## AlTaSi in No. 43
r2SCAN results
λ_e-ph: 0.344
300 K electron mean free path: 9.863 nm